Simulation summary

Task: estimate the rev-vdW-DF2 result for the reaction Ru(Me-amd)2(CO)2* → Ru(Me-amd)2(CO)* + CO* on Ru(10-15) precovered with 1.8 Me-amd per nm² (1.69 nm² cell, Me-amd: N,N'-dimethylacetamidinate) (remark: this method missed its lab check on clean surfaces' barriers; any barrier to entering the layer is left out).
Answer: apparent activation energy relative to the gas-phase reactant -3.54 eV

Task: estimate the PBEsol result for ruthenium at the coincidence-lattice interface between Ir(111) and the N-terminated (0001̄) face of wurtzite-structure AlN (A = 0.77 nm² per solute, coincidence lattice of 4:3 surface meshes, azimuthal rotation 30°, AlN strained by 1% and 1%) (remark: the same calculation in r2SCAN missed its lab check; an idealized interface, with no sites tried inside the AlN; the fracture surfaces are metastable; includes a transfer of charge that parted faces wouldn't have).
Answer: Rice-Wang change in work of separation per solute atom, solute on the AlN fracture surface (negative if embrittling) 0.36 eV

Task: estimate the rev-vdW-DF2 result for AbbA BccB → AbbA CaaC sliding of GaSe-type Ga₂SSe (Se-Ga-Ga-S from the bottom) on GaSe-type Ga₂SSe (S-Ga-Ga-Se from the bottom) (anion positions in capital letters, lowest atomic plane first) (remark: not checked against measurements).
Answer: a (constrained to the monolayer lattice constant aML) 3.693 Å, change in the electrostatic potential jump, upper minus lower vacuum 49.1 mV, reversible 2D polarisation P⊥ (half the absolute change in perpendicular dipole moment per unit area) 0.217 pC/m, 2D elastic coefficient C11 for an individual layer 78.3 N/m and 2D elastic coefficient C12 for an individual layer 17.7 N/m

Task: estimate the r2SCAN result for an O atom (bonded to 3 In and 1 Zn; 2.91 Å from the defect) at interstitial H (charge +1; as a hydroxyl; nearest metals In at 2.6 Å, In at 2.6 Å, In at 2.9 Å, In at 3.4 Å and In at 3.5 Å) in amorphous ternary oxide containing indium and zinc in a mole ratio of 2 to 1 (remark: not checked against measurements; a learned potential made the glass; without the cell's charged background, about 0.2 eV higher per unit of positive charge; with the core hole its sign may differ).
Answer: initial-state oxygen 1s core-electron binding energy minus its mean value in the film without defects 0.30 eV and initial-state contribution to the O 1s binding energy shift, referenced to the same atom with no defect present 0.17 eV

Q: What does r2SCAN give for Pt migration by the vacancy mechanism in W2C [P-31m] (on W's site, paired with a vacancy of W) (remark: not checked against measurements)?
A: The vacancy–solute binding energy, positive for attraction is 0.31 eV.

Q: What does rev-vdW-DF2//r2SCAN+rVV10 give for the etch step *GaF + *N + HF(g) + H2O(g) → *GaF-F + *N-H + H2O(g), where F is shared with Ga (HF splitting its H-F bond over GaF and N, with H2O as the proton's relay) on GaN (0001) slab carrying 0.75 F per top Ga (four-coordinate nitrogen site, initial bond distances to gallium 1.95, 1.97, 1.98 and 1.99 Å, 1.05 nm² cell) (remark: not checked against measurements; other bonds change too; the polar slab has an unscreened field; the product isn't quite the equation's)?
A: The energy of the adsorbed product state with respect to the separated reactants is -1.73 eV.

Task: estimate the PBEsol (partly with r2SCAN force constants) + T-matrix and Boltzmann transport result for an Ag-for-In substitution (Ag_In) in ZnInGaO₄ (indium gallium zinc oxide) [#160] (ordered supercell, charge state 0, 2 unpaired spins, 1E+20 defects/cc, isotropic average) (remark: the same calculation in r2SCAN missed its lab check; leaves out scattering by the defect's spin or reorientation; the change in the bonds probably reaches beyond the atoms calculated; the real, disordered material conducts heat much less well).
Answer: lattice contribution to the thermal conductivity at 200 K 36.9 W/m-K, lattice contribution to the thermal conductivity at 400 K 15.3 W/m-K and lattice contribution to the thermal conductivity at 600 K 9.73 W/m-K

Task: estimate the r2SCAN ΔSCF on r2SCAN+rVV10 geometries result for a C atom (in C2H6Ga; bonded to 3 H and Ga; one of 2 alike) of reacted GaMe3 (split into C2H6Ga (on Ge) and CH3 (on Ge)) on Ge(100)-(2×1), with one H on each dimer atom (coverage 0.78 per nm²) (remark: its lab check passed, but had no case like this; other products may be lower).
Answer: C 1s binding energy (referenced to the vacuum level of the adsorbate-free surface, calibrated to one measured line) 288.60 eV